α-BiB3O6 (C2) was studied in DFT-r2SCAN, where its static dielectric constant κ equals 8.6. In experiments on it, the static permittivity is 12 (α, single crystal, 298 K, component eps11, constant stress).
PbSnI4 (P2/m) was studied in vdW-DF-cx, where its theoretical electronic band gap equals 1.86 eV.
Within DFT-PBEsol, TaO2(ClO2) (P2_1, monoclinic) is found to have an ion-clamped dielectric constant of 4.64, a frequency of the lowest Γ-point optical mode of 43 cm-1, a highest optical phonon frequency for q → 0 including the nonanalytic term of 933 cm-1, a combined spectral width of the hyperbolic regions of 568 cm-1 and a lowest polar transverse optical phonon frequency ω_TO of 73 cm-1.
Within DD-r²SCANH with spin-orbit coupling, ZrSnO4 (Pnc2, orthorhombic) is found to have a difference between the lowest direct and fundamental band gaps (E_dir − E_g) in DD-r2SCANH of 0.02 eV.
Rh2NbIn (Fm-3m, cubic) was studied in DFT-r2SCAN, where its magnetic moment equals 0.28 Bohr magnetons per atom.
cubic sodium tetrathioantimonate was studied in r²SCAN+rVV10 (remark: without LO-TO splitting), where its top zone-centre optical mode equals 379 cm-1.
Ir2Te3 (Pbcn, orthorhombic) was studied in DFT-r2SCAN, where its mean atomic volume equals 22.5 Å³/atom.
SnGeI4 (P2_1, monoclinic) was studied in DFT-r2SCAN, where its ε_∞ (r2SCAN) equals 8.42.
BiThO3(IO3) (P2_1/c, monoclinic) was studied in r²SCAN+D4, where its mean atomic volume equals 14.7 Å³/atom.
NaPaO3 (R-3, rhombohedral) was studied in DFT-r2SCAN, where its magnetic moment equals 0.00 Bohr magnetons per atom.
lithium hydroselenide (Ama2, orthorhombic) was studied in DFT-r2SCAN, where its magnetic moment equals 0.00 Bohr magnetons per atom.
Within DFT-r2SCAN, Li2ZnSi3 (P3m1) is found to have a magnetic moment of 0.00 Bohr magnetons per atom.